Calculations on Fe6PbO8 in I4/mmm with PBE+U yield a magnetic moment per atom of 0.0 μB per atom. Calculations on NiPt in P2 (+1.6% uniaxial strain along [001]) with DFT (PBE) yield a lattice parameter a of 4.583 angstrom, a lattice parameter b of 5.345 angstrom, a lattice parameter c of 4.704 angstrom, a D<sub>calc</sub> of 15.52 g/cc, an average nearest-neighbor distance of 2.615 angstrom and a shortest Ni nearest-neighbour distance of 2.597 angstrom. Calculations on BaSrZr<sub>2</sub>O<sub>6</sub> in Pmm2 with DFT-LDA yield an atomic volume of 14 Å^3/atom. With SevenNet-l3i5 (machine-learned potential), we obtain for NiIn<sub>4</sub> in I4/mmm an elastic constant C<sub>11</sub> of 60.94 GPa, an elastic constant C<sub>12</sub> of 50.80 GPa, an elastic constant C<sub>13</sub> of 36.61 GPa, an elastic constant C<sub>33</sub> of 63.50 GPa and an elastic constant C<sub>44</sub> of -31.83 GPa. With PBE+D3(BJ), we obtain for AlB5N6 in P-62m (-4.5% uniaxial strain along [1-100]) an atomic volume of 9 Å^3/atom. With rev-vdW-DF2, we obtain for TiRu<sub>3</sub>Al<sub>6</sub> in Amm2 (pressurized to 10 GPa) a mean density of states in a window of roughly ±0.2 eV centred on E<sub>F</sub> of 0.395 states/eV per atom. With DFT (PBEsol), we obtain for Sn3Si7 in R3m (-2% biaxial strain in the (0001) plane) a (0001) out-of-plane strain of 1.001 %. Calculations on Ti5Al2C3 in R-3m (-1.5% biaxial strain in the (0001) plane) with DFT (PBEsol) yield a mean density of states in a window of roughly ±0.2 eV centred on E<sub>F</sub> of 0.317 states/eV per atom, an elastic strain energy of 7.490 meV/atom and an average in-plane normal stress (+ tensile, − compressive) of -6.180 GPa.